Computed values

When CoI3 (space group C2/m, #12) is calculated with r2SCAN+rVV10, the shortest I–neighbor distance in the first coordination shell is 2.588 angstrom and the maximum distance from I to its first-shell neighbors is 2.599 angstrom.